Calculated properties

## CuAl3As2Se2 in P-4m2
DFT (PBEsol) results
remark: without LO-TO splitting
highest optical phonon frequency at Γ: 393 cm^-1

## ScTiNi₄ intermetallic in F4̄3m, No. 216
r2SCAN meta-GGA results
remark: without LO-TO splitting
highest optical phonon frequency at Γ: 372 cm^-1

## Sn2GeSiO8 in C2/m
PET-MAD-S 1.6 (machine-learned potential) results
remark: without LO-TO splitting
highest optical phonon frequency at Γ: 828 cm^-1

## ReCu₄In intermetallic in F4̄3m, No. 216
PET-OMat-S (machine-learned potential) results
remark: without LO-TO splitting
highest optical phonon frequency at Γ: 345 cm^-1

## delafossite PtCoO₂, +1.2% biaxial strain in the (0001) plane
PET-MAD-S 1.6 (machine-learned potential) results
remark: without LO-TO splitting
highest optical phonon frequency at Γ: 705 cm^-1
expt.: unstrained PtCoO2 (delafossite, R-3m): highest zone-centre phonon 728 cm⁻¹ (A1g, highest of Raman-active modes only, Raman scattering)

## magnesium mercury oxide Mg₃Hg₂O₅ in Immm, No. 71
DFT (PBEsol) results
remark: without LO-TO splitting
highest optical phonon frequency at Γ: 583 cm^-1

## In7P2As3Sb2 in R3m, -0.75% uniaxial strain along [1-100]
DFT (PBEsol) results
remark: without LO-TO splitting
highest optical phonon frequency at Γ: 304 cm^-1

## TiNi₂ intermetallic in Fd3̄m, No. 227
r2SCAN meta-GGA results
remark: without LO-TO splitting
highest optical phonon frequency at Γ: 412 cm^-1

## tin lead selenide Sn₂Pb₃Se₆ in C2, No. 5
r2SCAN meta-GGA results
remark: without LO-TO splitting
highest optical phonon frequency at Γ: 164 cm^-1

## hcp aluminum, -1.6% uniaxial strain along [0001]
SevenNet-0 (machine-learned potential) results
remark: without LO-TO splitting
highest optical phonon frequency at Γ: 243 cm^-1

## Zr₅Al intermetallic in Cmmm, No. 65, on the lattice of Zr5In
DFT (PBEsol) results
remark: without LO-TO splitting
highest optical phonon frequency at Γ: 238 cm^-1

## Ti₂NbAu intermetallic in P4/mmm, No. 123, on the lattice of Zr2NbAu
DFT (PBEsol) results
remark: doubtful; without LO-TO splitting
highest optical phonon frequency at Γ: 207 cm^-1

## Nb4Ni in Fmmm
r2SCAN meta-GGA results
remark: without LO-TO splitting
highest optical phonon frequency at Γ: 242 cm^-1

## yttrium indium gallium nitride YIn₄GaN₆ in C2/m, No. 12
PET-OMAD-S (machine-learned potential) results
remark: without LO-TO splitting
highest optical phonon frequency at Γ: 599 cm^-1

## In₄NAs₂Sb in R3m, No. 160
PET-OMAD-S (machine-learned potential) results
remark: without LO-TO splitting
highest optical phonon frequency at Γ: 495 cm^-1

## ZrTeS₄ in P2/m, No. 10
PET-OMat-S+D3(BJ) (machine-learned potential) results
remark: without LO-TO splitting
highest optical phonon frequency at Γ: 313 cm^-1